Relaxed structures from a DFT study of MeOH adsorbed on bare IrO2(110)

They can include metastable forms and reference structures, such as a clean host or a free molecule. Learned potentials proposed many of the starting structures, and made any amorphous part.

A slab (CH4Ir36O73), relaxed in r2SCAN+rVV10 with the first 36 atoms held:
114
Lattice="11.395 0 0 -4.3741 10.5221 0 0 0 26" pbc="T T F"
O 0 0 5
O 8.767 1.754 5
O 6.139 3.507 5
O 3.51 5.261 5
O 0.882 7.015 5
O -1.746 8.768 5
O 2.398 0.747 6.21
Ir 4.383 0.877 6.21
Ir 10.081 0.877 6.21
O 6.369 1.006 6.21
O -0.23 2.501 6.21
Ir 1.755 2.631 6.21
Ir 7.453 2.631 6.21
O 3.741 2.76 6.21
O 8.537 4.255 6.21
Ir -0.873 4.384 6.21
Ir 4.824 4.384 6.21
O 1.113 4.513 6.21
O 5.908 6.008 6.21
Ir 2.196 6.138 6.21
Ir 7.894 6.138 6.21
O -1.516 6.267 6.21
O 3.28 7.762 6.21
Ir -0.432 7.891 6.21
Ir 5.266 7.891 6.21
O 7.251 8.021 6.21
O 0.652 9.516 6.21
Ir -3.06 9.645 6.21
Ir 2.638 9.645 6.21
O 4.623 9.774 6.21
O 0 0 7.419
O 8.767 1.754 7.419
O 6.139 3.507 7.419
O 3.51 5.261 7.419
O 0.882 7.015 7.419
O -1.746 8.768 7.419
O 4.241 0.664 8.125
O 1.616 2.412 8.124
O -0.997 4.196 8.126
O 7.745 5.915 8.119
O 5.138 7.701 8.126
O 2.488 9.432 8.123
O 6.733 1.555 9.274
Ir 3.023 1.682 9.344
O 4.107 3.307 9.275
Ir 0.398 3.434 9.34
O 1.48 5.061 9.272
Ir 9.159 5.197 9.336
O -1.152 6.817 9.271
Ir 6.54 6.946 9.335
O 7.62 8.568 9.271
Ir 3.901 8.7 9.338
O 4.988 10.324 9.27
Ir 1.275 10.452 9.344
Ir 8.718 1.681 9.366
O -0.69 1.811 9.448
Ir 6.09 3.435 9.368
O 8.078 3.565 9.435
Ir 3.462 5.188 9.366
O 5.448 5.32 9.435
Ir 0.833 6.941 9.369
O 2.82 7.072 9.448
Ir -1.794 8.696 9.369
Ir 6.972 10.449 9.369
O 1.938 0.057 9.453
O 0.192 8.825 9.453
O 5.322 7.983 10.547
O 4.435 0.955 10.567
O 1.807 2.706 10.563
O -0.813 4.467 10.551
O 7.905 6.153 10.553
O 2.687 9.723 10.56
O 8.654 1.571 11.315
O 6.023 3.332 11.324
O 3.386 5.087 11.315
O 0.768 6.848 11.321
O -1.858 8.6 11.322
O 6.912 10.356 11.32
O 8.437 4.064 12.433
Ir -0.984 4.207 12.445
O 5.776 5.84 12.421
Ir 5.145 7.721 12.44
O 2.285 0.573 12.524
Ir 4.266 0.702 12.471
O -0.337 2.33 12.51
Ir 1.644 2.454 12.467
Ir 7.352 2.452 12.543
Ir 4.701 4.222 12.542
Ir 7.768 5.944 12.484
O 3.163 7.598 12.506
O 0.533 9.344 12.524
Ir 2.516 9.475 12.464
Ir 9.97 0.702 12.55
O 6.252 0.841 12.632
O 3.633 2.59 12.635
O 0.998 4.341 12.619
Ir 2.078 5.97 12.551
O -1.637 6.084 12.6
Ir -0.554 7.711 12.555
O 7.13 7.841 12.592
Ir -3.178 9.466 12.552
O 4.506 9.602 12.614
O 8.676 1.612 13.711
O 6.104 3.452 13.747
O 3.426 5.135 13.713
O 0.782 6.867 13.716
O -1.86 8.602 13.722
O 6.918 10.364 13.717
H 6.921 4.63 14.389
O 7.508 5.476 14.492
H 5.84 6.64 14.993
C 6.861 6.44 15.343
H 7.458 7.349 15.322
H 6.818 6.024 16.348

A slab (CH4Ir36O73), relaxed in r2SCAN+rVV10 with the first 36 atoms held:
114
Lattice="11.395 0 0 -4.3741 10.5221 0 0 0 26" pbc="T T F"
O 0 0 5
O 8.767 1.754 5
O 6.139 3.507 5
O 3.51 5.261 5
O 0.882 7.015 5
O -1.746 8.768 5
O 2.398 0.747 6.21
Ir 4.383 0.877 6.21
Ir 10.081 0.877 6.21
O 6.369 1.006 6.21
O -0.23 2.501 6.21
Ir 1.755 2.631 6.21
Ir 7.453 2.631 6.21
O 3.741 2.76 6.21
O 8.537 4.255 6.21
Ir -0.873 4.384 6.21
Ir 4.824 4.384 6.21
O 1.113 4.513 6.21
O 5.908 6.008 6.21
Ir 2.196 6.138 6.21
Ir 7.894 6.138 6.21
O -1.516 6.267 6.21
O 3.28 7.762 6.21
Ir -0.432 7.891 6.21
Ir 5.266 7.891 6.21
O 7.251 8.021 6.21
O 0.652 9.516 6.21
Ir -3.06 9.645 6.21
Ir 2.638 9.645 6.21
O 4.623 9.774 6.21
O 0 0 7.419
O 8.767 1.754 7.419
O 6.139 3.507 7.419
O 3.51 5.261 7.419
O 0.882 7.015 7.419
O -1.746 8.768 7.419
O 4.259 0.689 8.126
O 1.606 2.407 8.119
O -1 4.195 8.126
O 7.744 5.924 8.123
O 5.123 7.678 8.126
O 2.498 9.427 8.124
O 6.736 1.553 9.272
Ir 3.02 1.689 9.336
O 4.104 3.309 9.271
Ir 0.401 3.438 9.336
O 1.481 5.06 9.271
Ir 9.157 5.193 9.338
O -1.152 6.817 9.27
Ir 6.53 6.945 9.344
O 7.615 8.569 9.274
Ir 3.905 8.697 9.344
O 4.989 10.321 9.274
Ir 1.28 10.449 9.34
O 1.939 0.058 9.435
Ir 8.719 1.68 9.366
O -0.691 1.813 9.435
Ir 6.089 3.433 9.369
O 8.075 3.565 9.448
Ir 3.462 5.189 9.369
Ir 0.833 6.941 9.369
Ir -1.796 8.695 9.366
O 0.191 8.825 9.448
Ir 6.972 10.449 9.367
O 5.447 5.318 9.453
O 2.819 7.072 9.453
O -0.817 4.475 10.547
O 4.443 0.96 10.551
O 1.765 2.646 10.553
O 7.943 6.215 10.561
O 5.317 7.97 10.567
O 2.689 9.72 10.562
O 8.641 1.579 11.315
O 6.023 3.34 11.321
O 3.398 5.092 11.322
O 0.773 6.848 11.32
O -1.859 8.585 11.314
O 6.904 10.345 11.324
O 2.297 0.555 12.432
Ir 4.271 0.699 12.445
O -0.364 2.332 12.421
Ir -0.995 4.213 12.439
Ir 9.956 0.714 12.541
Ir 1.628 2.435 12.485
O 8.419 4.09 12.506
O 5.788 5.836 12.524
Ir 7.771 5.966 12.464
O 3.166 7.587 12.524
Ir 5.147 7.716 12.471
O 0.544 9.344 12.51
Ir -3.162 9.466 12.543
Ir 2.525 9.468 12.466
O 6.254 0.833 12.618
Ir 7.334 2.461 12.551
O 3.618 2.576 12.6
Ir 4.701 4.203 12.555
O 0.99 4.332 12.592
Ir 2.077 5.957 12.551
O -1.634 6.093 12.614
Ir -0.544 7.716 12.55
O 7.133 7.854 12.631
O 4.514 9.604 12.634
O 8.681 1.626 13.713
O 6.038 3.358 13.716
O 3.396 5.095 13.722
O 0.779 6.856 13.717
O -1.837 8.626 13.711
O 6.984 10.466 13.747
H 0.775 1.121 14.388
O 1.366 1.966 14.491
H -0.288 3.149 14.995
C 0.73 2.934 15.344
H 1.338 3.836 15.329
H 0.68 2.517 16.349

A slab (CH4Ir36O73), relaxed in rev-vdW-DF2 with the first 36 atoms held:
114
Lattice="11.4679 0 0 -4.4021 10.5894 0 0 0 26.1664" pbc="T T F"
O 0 0 5.032
O 8.823 1.765 5.032
O 6.178 3.529 5.032
O 3.533 5.295 5.032
O 0.888 7.06 5.032
O -1.757 8.824 5.032
O 2.413 0.752 6.25
Ir 4.411 0.883 6.25
Ir 10.146 0.883 6.25
O 6.41 1.012 6.25
O -0.232 2.517 6.25
Ir 1.766 2.648 6.25
Ir 7.501 2.648 6.25
O 3.765 2.778 6.25
O 8.592 4.282 6.25
Ir -0.879 4.412 6.25
Ir 4.855 4.412 6.25
O 1.12 4.542 6.25
O 5.946 6.046 6.25
Ir 2.21 6.177 6.25
Ir 7.944 6.177 6.25
O -1.526 6.307 6.25
O 3.301 7.812 6.25
Ir -0.435 7.941 6.25
Ir 5.3 7.941 6.25
O 7.297 8.072 6.25
O 0.656 9.577 6.25
Ir -3.08 9.707 6.25
Ir 2.655 9.707 6.25
O 4.653 9.837 6.25
O 0 0 7.467
O 8.823 1.765 7.467
O 6.178 3.529 7.467
O 3.533 5.295 7.467
O 0.888 7.06 7.467
O -1.757 8.824 7.467
O 4.247 0.637 8.192
O 1.605 2.397 8.19
O -1.039 4.176 8.194
O 7.775 5.923 8.188
O 5.141 7.7 8.193
O 2.485 9.461 8.19
O 6.766 1.549 9.322
O 4.123 3.312 9.323
O 1.478 5.078 9.32
O -1.17 6.844 9.321
O 7.657 8.607 9.319
O 5.01 10.374 9.318
Ir 3.032 1.677 9.412
Ir 8.763 1.676 9.428
Ir 0.389 3.439 9.407
Ir 6.119 3.441 9.431
Ir 3.474 5.205 9.429
Ir 9.208 5.213 9.406
Ir 0.828 6.97 9.433
Ir 6.569 6.975 9.405
Ir -1.816 8.736 9.432
Ir 3.915 8.739 9.406
Ir 1.272 10.503 9.411
Ir 7.006 10.5 9.432
O 1.939 0.041 9.534
O -0.706 1.805 9.531
O 8.117 3.571 9.518
O 5.472 5.337 9.518
O 2.826 7.1 9.531
O 0.181 8.865 9.535
O 4.456 0.949 10.639
O 1.812 2.712 10.635
O -0.823 4.486 10.623
O 7.949 6.187 10.635
O 5.349 8.025 10.618
O 2.696 9.774 10.633
O 8.693 1.553 11.392
O 6.043 3.326 11.4
O 3.39 5.093 11.393
O 0.757 6.869 11.399
O -1.885 8.632 11.4
O 6.941 10.397 11.398
O 8.476 4.06 12.523
Ir -1.008 4.201 12.538
O 5.792 5.853 12.526
Ir 5.153 7.741 12.533
O 2.283 0.551 12.64
Ir 4.273 0.676 12.569
Ir 10.013 0.675 12.638
O -0.355 2.318 12.625
Ir 1.635 2.439 12.565
Ir 7.378 2.436 12.627
Ir 4.71 4.218 12.628
Ir 2.071 5.977 12.639
Ir 7.799 5.952 12.575
O 3.165 7.622 12.623
Ir -0.577 7.731 12.641
O 0.519 9.38 12.641
Ir -3.218 9.496 12.639
Ir 2.51 9.506 12.563
O 6.269 0.813 12.735
O 3.634 2.572 12.737
O 0.982 4.332 12.723
O -1.668 6.087 12.694
O 7.151 7.857 12.693
O 4.511 9.629 12.718
O 8.71 1.59 13.804
O 6.125 3.447 13.838
O 3.425 5.134 13.807
O 0.764 6.875 13.81
O -1.895 8.62 13.817
O 6.94 10.397 13.811
H 6.949 4.626 14.496
O 7.566 5.465 14.592
H 5.973 6.709 15.201
C 6.998 6.436 15.503
H 7.649 7.317 15.491
H 6.976 5.982 16.503

A slab (CH4Ir36O73), relaxed in vdW-DF2 with the first 36 atoms held:
114
Lattice="11.7722 0 0 -4.5189 10.8703 0 0 0 26.8606" pbc="T T F"
O 0 0 5.165
O 9.057 1.812 5.165
O 6.342 3.623 5.165
O 3.626 5.435 5.165
O 0.911 7.247 5.165
O -1.804 9.058 5.165
O 2.477 0.772 6.416
Ir 4.528 0.906 6.416
Ir 10.415 0.906 6.416
O 6.58 1.039 6.416
O -0.238 2.584 6.416
Ir 1.813 2.718 6.416
Ir 7.7 2.718 6.416
O 3.865 2.851 6.416
O 8.82 4.396 6.416
Ir -0.902 4.529 6.416
Ir 4.984 4.529 6.416
O 1.15 4.662 6.416
O 6.104 6.207 6.416
Ir 2.269 6.341 6.416
Ir 8.155 6.341 6.416
O -1.566 6.474 6.416
O 3.389 8.019 6.416
Ir -0.446 8.152 6.416
Ir 5.44 8.152 6.416
O 7.491 8.287 6.416
O 0.674 9.831 6.416
Ir -3.161 9.964 6.416
Ir 2.725 9.964 6.416
O 4.776 10.098 6.416
O 0 0 7.665
O 9.057 1.812 7.665
O 6.342 3.623 7.665
O 3.626 5.435 7.665
O 0.911 7.247 7.665
O -1.804 9.058 7.665
O 4.388 0.696 8.416
O 1.674 2.503 8.414
O -1.043 4.325 8.419
O 8.011 6.123 8.414
O 5.305 7.944 8.417
O 2.579 9.753 8.414
O 6.959 1.609 9.596
O 4.245 3.42 9.597
O 1.53 5.232 9.595
O -1.188 7.046 9.597
O 7.874 8.855 9.595
O 5.155 10.669 9.592
Ir 3.127 1.743 9.67
Ir 9.01 1.742 9.685
Ir 0.413 3.553 9.666
Ir 6.295 3.554 9.687
Ir 3.58 5.365 9.686
Ir 9.466 5.373 9.668
Ir 0.865 7.177 9.689
Ir 6.758 7.181 9.666
Ir -1.849 8.99 9.689
Ir 4.034 8.992 9.665
Ir 1.321 10.803 9.67
Ir 7.207 10.801 9.688
O 2.006 0.066 9.773
O -0.709 1.876 9.77
O 8.348 3.688 9.76
O 5.632 5.501 9.761
O 2.917 7.312 9.771
O 0.202 9.124 9.774
O 4.576 0.977 10.934
O 1.861 2.785 10.93
O -0.844 4.603 10.919
O 8.163 6.357 10.934
O 5.49 8.237 10.914
O 2.769 10.034 10.929
O 8.954 1.646 11.705
O 6.234 3.462 11.711
O 3.515 5.279 11.707
O 0.812 7.1 11.711
O -1.902 8.911 11.712
O 7.156 10.722 11.711
Ir 4.42 0.746 12.921
Ir 1.711 2.555 12.918
O 8.734 4.219 12.896
Ir -1.001 4.363 12.891
O 5.98 6.061 12.913
Ir 8.045 6.166 12.924
Ir 5.324 7.998 12.887
Ir 2.612 9.809 12.917
O 2.377 0.618 13.007
Ir 10.311 0.745 12.993
O -0.333 2.431 12.995
Ir 7.602 2.554 12.983
Ir 4.872 4.377 12.985
Ir 2.161 6.185 12.995
O -1.671 6.302 13.037
O 3.284 7.875 12.994
Ir -0.556 7.989 12.994
O 7.375 8.122 13.043
O 0.567 9.68 13.009
Ir -3.27 9.801 12.992
O 6.469 0.885 13.085
O 3.763 2.691 13.085
O 1.042 4.499 13.076
O 4.664 9.936 13.071
O 8.969 1.679 14.182
O 6.309 3.572 14.207
O 3.545 5.311 14.186
O 0.815 7.105 14.188
O -1.917 8.892 14.194
O 7.154 10.719 14.189
O 7.895 5.747 15.042
H 7.269 4.97 15.061
H 6.472 7.139 15.778
H 8.2 7.605 15.891
C 7.483 6.797 16.002
H 7.527 6.36 16.997

A slab (CH4Ir36O73), relaxed in RPBE with the first 36 atoms held:
114
Lattice="11.5876 0 0 -4.448 10.6999 0 0 0 26.4394" pbc="T T F"
O 0 0 5.085
O 8.915 1.784 5.085
O 6.243 3.566 5.085
O 3.569 5.35 5.085
O 0.897 7.134 5.085
O -1.776 8.916 5.085
O 2.438 0.76 6.315
Ir 4.457 0.892 6.315
Ir 10.251 0.892 6.315
O 6.477 1.023 6.315
O -0.234 2.543 6.315
Ir 1.785 2.675 6.315
Ir 7.579 2.675 6.315
O 3.804 2.807 6.315
O 8.681 4.327 6.315
Ir -0.888 4.458 6.315
Ir 4.905 4.458 6.315
O 1.132 4.589 6.315
O 6.008 6.109 6.315
Ir 2.233 6.242 6.315
Ir 8.027 6.242 6.315
O -1.542 6.373 6.315
O 3.335 7.893 6.315
Ir -0.439 8.024 6.315
Ir 5.355 8.024 6.315
O 7.373 8.157 6.315
O 0.663 9.677 6.315
Ir -3.112 9.808 6.315
Ir 2.683 9.808 6.315
O 4.701 9.939 6.315
O 0 0 7.544
O 8.915 1.784 7.544
O 6.243 3.566 7.544
O 3.569 5.35 7.544
O 0.897 7.134 7.544
O -1.776 8.916 7.544
O 4.337 0.711 8.279
O 1.665 2.489 8.277
O -1.007 4.29 8.283
O 7.9 6.05 8.281
O 5.245 7.85 8.281
O 2.556 9.626 8.277
O 6.865 1.607 9.465
Ir 3.092 1.738 9.515
Ir 8.883 1.736 9.536
O 4.194 3.39 9.466
Ir 0.421 3.519 9.511
Ir 6.211 3.52 9.539
O 1.522 5.173 9.463
Ir 3.539 5.302 9.538
Ir 9.331 5.312 9.517
O -1.154 6.959 9.467
Ir 0.866 7.086 9.54
Ir 6.668 7.09 9.516
O 7.766 8.739 9.465
Ir -1.806 8.871 9.541
Ir 3.985 8.872 9.509
O 5.09 10.524 9.461
Ir 1.315 10.655 9.514
Ir 7.108 10.653 9.54
O 1.988 0.085 9.604
O -0.685 1.867 9.6
O 8.23 3.651 9.594
O 5.558 5.435 9.595
O 2.885 7.217 9.601
O 0.213 9.001 9.604
O -0.82 4.547 10.745
O 5.413 8.123 10.741
O 4.516 0.978 10.759
O 1.842 2.757 10.755
O 8.048 6.279 10.771
O 2.736 9.892 10.753
O 8.845 1.663 11.53
O 6.166 3.453 11.539
O 3.49 5.24 11.533
O 0.828 7.031 11.537
O -1.843 8.815 11.538
O 7.073 10.596 11.536
Ir 4.383 0.78 12.712
Ir 1.716 2.562 12.707
O 8.63 4.199 12.706
Ir -0.954 4.343 12.682
O 5.918 6.014 12.728
Ir 7.946 6.11 12.741
Ir 5.274 7.919 12.68
Ir 2.604 9.701 12.706
O 2.373 0.657 12.811
Ir 10.183 0.78 12.794
O -0.293 2.442 12.8
Ir 7.517 2.559 12.785
Ir 4.825 4.356 12.788
Ir 2.159 6.136 12.796
O -1.616 6.246 12.847
O 3.266 7.8 12.799
Ir -0.516 7.911 12.796
O 0.593 9.577 12.813
Ir -3.186 9.694 12.795
O 6.397 0.914 12.887
O 3.734 2.692 12.888
O 1.055 4.473 12.878
O 7.288 8.037 12.857
O 4.622 9.823 12.873
O 8.859 1.695 13.966
O 6.246 3.565 13.996
O 3.516 5.27 13.971
O 0.834 7.041 13.972
O -1.847 8.81 13.977
O 7.077 10.603 13.973
H 7.165 4.853 14.773
O 7.793 5.643 14.827
H 6.322 6.911 15.68
H 8.041 7.438 15.819
C 7.357 6.586 15.854
H 7.43 6.074 16.822
